1. FeTiF$_8$ (iron titanium fluoride) (space group C2/m): r2SCAN+U+rVV10 calculated least direct gap 1.40 eV
2. Lu$_3$TaO$_7$ (lutetium tantalum oxide) (space group C222$_1$): r2SCANh calculated least direct gap 4.94 eV, density 9.71 g/cm³, energy above competing phases 11 meV/atom
3. Pb$_2$PaO$_4$Cl (space group P4/mmm): hybrid DFT (HSE06) calculated least direct gap 3.43 eV
4. KBiCl$_2$F$_6$ (space group P6$_3$/mmc): hybrid DFT (HSE06) calculated least direct gap 2.77 eV
5. PbGaO(BO$_3$) (space group P2$_1$/m): hybrid DFT (HSE06) calculated least direct gap 3.17 eV
6. K2WCl6 (space group I4/mmm): r2SCAN+rVV10 calculated least direct gap 0.22 eV
7. Ba$_2$AuP (barium gold phosphide) (space group R-3m): hybrid DFT (HSE06) calculated least direct gap 1.19 eV
8. CuSe2Cl (space group P21/c): hybrid DFT (HSE06) calculated least direct gap 1.64 eV; vs observed: optical gap 1.6 eV (single crystal, 298 K, spectral reflectance)
9. CaCdClF$_3$ (space group R3m): hybrid DFT (HSE06) calculated least direct gap 5.48 eV
10. Mg$_2$Mn$_3$O$_8$ (magnesium manganese oxide) (space group R-3m): r2SCAN+U calculated least direct gap 2.54 eV
11. lead hydroxide (space group Pna2$_1$): hybrid DFT (HSE06) calculated least direct gap 4.05 eV
12. Ni$_6$MnO$_7$ (nickel manganese oxide) (space group R-3): r2SCAN+U calculated least direct gap 2.79 eV